Calculated properties

crystal, system, theory, remark, result
Sn cluster with 3 atoms on Ru(0001), "lowest form found, unreacted with the surface", RPBE, the same calculation in r2SCAN+rVV10 missed its lab check, "island binding energy per atom with respect to well-separated adatoms (> 0 if bound) 0.12 eV; adatom detachment energy (one atom, final state an isolated adatom) 0.22 eV; per-atom atomization energy of the supported cluster, to free atoms and the bare surface 3.99 eV"
amorphous In-Ga-Zn oxide (In:Ga:Zn = 3:2:1), "In atom (with a share of the trapped electrons; neighbours O at 2.11, 2.12, 2.23 and 2.63 Å; nearest metal In at 2.86 Å; 2.5 Å from the defect) at an O vacancy holding one H (charge -1; as H on metal; the missing O was bonded to 2 In and 1 Zn; nearest metals In at 2.0 Å, Zn at 2.3 Å, In at 2.5 Å, Ga at 2.8 Å and Ga at 3.4 Å)", r2SCAN, "not checked against measurements; a learned potential made the glass; it may ionize in a larger cell; metals trap two of the electrons, and in HSE06 such forms are almost never as stable as charge +1; without the cell's charged background, about 0.2 eV higher per unit of positive charge; with the core hole its sign may differ", In 1s BE shift (initial state only) vs. mean In BE of the defect-free film 0.02 eV; initial-state In 1s core-level binding energy shift relative to the same atom in the defect-free structure 0.42 eV